MACE-MPA-0 (machine-learned potential) gives an Y2Co2Ga(100) slab [Cmmm] (7.4-Å-thick slab) an E_surf of 1.32 J/m². r2SCAN+SOC gives a SrTe2(100) slab [I4/mcm] (6.9-Å-thick slab) (remark: doubtful: it includes the strain energy of another functional's geometry) an E_surf of 0.40 J/m². MS-PBEl gives a Mg4Au2Sn(10-11) slab [R-3m] (11.9-Å-thick slab) an E_surf of 0.82 J/m². PET-OMAD-S (machine-learned potential) predicts that the (110) surface of MgZrPd2 [P4/mmm] (4.5 Å film) has an E_surf of 1.25 J/m². r2SCAN gives a CsCuS(100) slab [Cmcm] (5.3-Å-thick slab) an E_surf of 0.22 J/m². PET-MAD-S 1.6 (machine-learned potential) predicts that the (110) surface of PdSn [Pnma] (8.3 Å film) has an E_surf of 1.14 J/m². mBEEF gives a NiSnSb2(11-20) slab [P3m1] (6.1-Å-thick slab) (remark: doubtful: it includes the strain energy of another functional's geometry) an E_surf of 0.31 J/m². PBEsol predicts that a Rb4IrO4(100) slab [I4/m] (16.3-Å-thick slab) (remark: not the ground state) has an E_surf of 0.44 J/m². r2SCAN gives the (100) surface of YCo2Si2 [I4/mmm] (5.7 Å film) an E_surf of 2.35 J/m². r2SCAN predicts that the (11-20) surface of HfNbCSn [P-3m1] (6.5 Å film) has an E_surf of 2.13 J/m². PBEsol gives an alpha-RhBi2(010) slab (3.4-Å-thick slab) an E_surf of 0.86 J/m². HSE06 predicts that the (11-20) surface of Cd5S2Se3 [R3m] (4.2 Å film) has an E_surf of 0.27 J/m². PBEsol gives a SmCu2Sn2(100) slab [P4/nmm] (4.4-Å-thick slab) an E_surf of 0.96 J/m². HSE06 predicts that a MgMo4Ir5(101) slab [P4/mmm] (11.0-Å-thick slab) (remark: doubtful: it includes the strain energy of another functional's geometry) has an E_surf of 3.07 J/m². r2SCAN gives the (010) surface of Sr2Ga2Ge [C2/m] (8.4 Å film) an E_surf of 0.78 J/m². HSE06 predicts that a Hf2Ni2Ga(101) slab [P4/mbm] (11.8-Å-thick slab) (remark: doubtful: it includes the strain energy of another functional's geometry) has an E_surf of 2.11 J/m². r2SCAN gives an ordered Cd0.5Hg0.5Te(001) slab [Pnma] (6.0-Å-thick slab) (remark: doubtful: it includes the strain energy of another functional's geometry) an E_surf of 0.32 J/m². r2SCAN+rVV10 predicts that a scandium orthoaluminate(010) slab [P2_1/m] (9.7-Å-thick slab) has an E_surf of 1.81 J/m². HSE06 predicts that the (10-10) surface of KCoCl3 [P63/mmc] (11.8 Å film) (remark: doubtful: the reference from which the result counts may be unsound) has an E_surf of 0.03 J/m². r2SCAN gives a TiCo3Al2(010) slab [Cmmm] (6.1-Å-thick slab) an E_surf of 2.45 J/m². HISS gives the (100) surface of Si7C [I-42m] (10.3 Å film) (remark: doubtful: it includes the strain energy of another functional's geometry) an E_surf of 2.09 J/m². SCAN+rVV10 predicts that the (110) surface of TaIr4Al5 [P4/mmm] (8.3 Å film) (remark: doubtful: it includes the strain energy of another functional's geometry) has an E_surf of 2.67 J/m². PBEsol gives an IrCo2(001) slab [C2/m] (11.6-Å-thick slab) an E_surf of 2.73 J/m². HSE06 predicts that a Bi2InO4F(010) slab [C2/m] (6.8-Å-thick slab) has an E_surf of 0.63 J/m². r2SCAN predicts that the (010) surface of YNbN2O [Pmc21] (12.3 Å film) has an E_surf of 0.95 J/m². LDA predicts that a trimanganese dinitride(0001) slab [R-3c] (6.8-Å-thick slab) (remark: doubtful: it includes the strain energy of another functional's geometry) has an E_surf of 1.15 J/m². optB88-vdW gives a HfTi2Al2(100) slab [P4/mbm] (11.1-Å-thick slab) (remark: doubtful: it includes the strain energy of another functional's geometry) an E_surf of 2.06 J/m². r2SCAN gives a Sc4BBr3Cl2(010) slab [C2/m] (7.2-Å-thick slab) an E_surf of 0.93 J/m². HSE06 gives a Ni3Si4(001) slab [C2/m] (4.5-Å-thick slab) (remark: doubtful: it includes the strain energy of another functional's geometry) an E_surf of 1.64 J/m². r2SCAN predicts that the (110) surface of NbNiCuAl [F-43m] (6.3 Å film) has an E_surf of 2.01 J/m². PET-OMat-S (machine-learned potential) predicts that a Mn3Fe3Co(11-20) slab [R3m] (3.6-Å-thick slab) (remark: not the ground state) has an E_surf of 2.67 J/m². r2SCAN gives a cobalt distannide(100) slab [I4/mcm] (9.4-Å-thick slab) an E_surf of 0.84 J/m².